Simulation summary

HSEsol predicts that a freestanding sheet of ordered SnSe₀.₅S₀.₅ has an ionization potential of 4.61 eV. rSCAN predicts that a freestanding sheet of ordered SnSe₁.₅Te₀.₅ (remark: doubtful) has an ionization potential of 5.83 eV. PBE gives a freestanding sheet of S₃Se₃TiZr₂ an ionization potential of 5.67 eV. PBEsol gives a sheet of Sn3S2Se4 (remark: doubtful) an ionization potential of 5.96 eV. vdW-DF-C09 predicts that a freestanding sheet of SSeW (uniaxially strained by +4% along a shortest lattice vector, transverse dimensions unchanged) has an ionization potential of 5.52 eV. PBE gives a freestanding sheet of AsCd₂I (remark: doubtful) an ionization potential of 4.38 eV. PBE gives a freestanding sheet of BiCl₄Li (both in-plane lattice constants changed by +1.5%) an ionization potential of 7.57 eV. PBE0@PBE predicts that a sheet of ZrNCl has an ionization potential of 7.74 eV. PBEsol gives a sheet of HfSe2 (on the lattice of HfS2) an ionization potential of 5.19 eV. HSE03 gives a freestanding sheet of AsBiSe₂Te (both in-plane lattice constants changed by -2%) (remark: doubtful) an ionization potential of 5.96 eV. LDA predicts that a freestanding sheet of S₄SnZr (both in-plane lattice constants changed by +1%) has an ionization potential of 6.71 eV. PBE+D3 gives a sheet of In3GaTe2Se2 (-1% uniaxial strain in its plane, at right angles to a shortest lattice vector) (remark: doubtful) an ionization potential of 5.59 eV. HSE06@PBE predicts that a freestanding sheet of ordered In₀.₅Ga₀.₅O (remark: doubtful) has an ionization potential of 7.85 eV. PBE+U gives a freestanding sheet of INTi (+4% uniaxial strain along the shortest lattice vector) an ionization potential of 5.56 eV. HSE06@PBE predicts that a sheet of WMoS4 (-2% biaxial strain in its plane) has an ionization potential of 5.93 eV. HSE06@PBE predicts that a sheet of Sb2S3 (+0.75% biaxial strain in its plane) has an ionization potential of 5.71 eV. r2SCAN predicts that a sheet of HfSTe (+1% biaxial strain in its plane) (remark: doubtful) has an ionization potential of 4.98 eV. PBEsol predicts that a freestanding sheet of BrNZr (both in-plane lattice constants changed by -1%) has an ionization potential of 6.29 eV. HSE06 predicts that a freestanding sheet of SSeSn (remark: doubtful) has an ionization potential of 6.83 eV. LDA gives a freestanding sheet of GeS₆TaV (in-plane uniaxial ε = +6%, ⊥ shortest lattice translation) an ionization potential of 5.84 eV. vdW-DF-cx gives a freestanding sheet of MoS₂Te₂W (remark: doubtful) an ionization potential of 4.38 eV. r2SCAN gives a freestanding sheet of ordered Hf₀.₇₅Ti₀.₂₅S₂ (both in-plane lattice constants changed by -1%) an ionization potential of 6.50 eV. r2SCAN predicts that a freestanding sheet of In₃SSe₂ (remark: doubtful) has an ionization potential of 6.28 eV. LDA gives a freestanding sheet of SeTeW (lattice fixed to that of ZrSeTe) (remark: doubtful) an ionization potential of 5.26 eV.